| compound | system | functional | remark | unsigned vacuum potential jump ΔV_vac between opposite faces [eV] |
|---|---|---|---|---|
| freestanding (110)-oriented tetragonal HfO2 (P42/nmc) thin film with a thickness of 6 cation layers | indexed on a 3.6 × 3.6 × 5.2 Å cell, with 2 NH3 taken up on each face per 26 Å² cell | LDA on r2SCAN+rVV10 geometries | not checked against measurements; it may have no barrier to the lower form; sensitive to the arrangement of H; only metastable | 0.02 |
| a free-standing (110) film of 10 cation layers cut from rock salt (Fm-3m) ZnO | 2×2 cell, with 5 H2O taken up on each face per 51 Å² cell | PBEsol on r2SCAN+rVV10 geometries | not checked against measurements; some molecules are loosely bound and turn easily; sensitive to the arrangement of H | 0.01 |
| vacuum-separated Hf0.5Zr0.5O2 (011) slab containing 8 cation planes and constructed from the antipolar orthorhombic structure (space group Pbca) | indexed on a 10.0 × 5.2 × 5.1 Å cell, Hf and Zr in alternate planes, with 6 H2O taken up on each face per 73 Å² cell | LDA on r2SCAN+rVV10 geometries | not checked against measurements; some molecules are loosely bound and turn easily; sensitive to the arrangement of H | 0.14 |
| isolated slab of 6 cation layers cleaved from bulk Fm-3m fluorite CeO2 parallel to (100) | with 1 HF taken up on each face per 29 Å² cell | r2SCAN on r2SCAN+rVV10 geometries | not checked against measurements; sensitive to the arrangement of H | 0.00 |
| 10-cation-layer free-standing (11-20) slab of hexagonal wurtzite GaN (P63mc) | with 3 H2O taken up on each face per 29 Å² cell | PBEsol on r2SCAN+rVV10 geometries | not checked against measurements; sensitive to the arrangement of H | 0.00 |
| freestanding (110)-oriented tetragonal ZrO2 (P42/nmc) thin film with a thickness of 6 cation layers | indexed on a 3.6 × 3.6 × 5.2 Å cell, with 1 HCl taken up on each face per 26 Å² cell | HSE06 on r2SCAN+rVV10 geometries | not checked against measurements; it may have no barrier to the lower form; sensitive to the arrangement of H; only metastable | 0.14 |